Within r2SCAN+U, Sr2MnPdO6 [R-3] is found to have an rms vibrational amplitude of strontium along a single axis at T = 0 K of 0.039 angstrom, an rms vibrational amplitude of manganese along a single axis at T = 0 K of 0.036 angstrom, an rms vibrational amplitude of palladium along a single axis at T = 0 K of 0.028 angstrom and an rms vibrational amplitude of oxygen along a single axis at T = 0 K of 0.061 angstrom. Within r2SCAN+rVV10, monoclinic Ba₂CaIn₂P₄ [C2/m] is found to have an rms vibrational amplitude of barium along a single axis at T = 0 K of 0.042 angstrom, an rms vibrational amplitude of calcium along a single axis at T = 0 K of 0.053 angstrom, an rms vibrational amplitude of indium along a single axis at T = 0 K of 0.041 angstrom and an rms vibrational amplitude of phosphorus along a single axis at T = 0 K of 0.054 angstrom.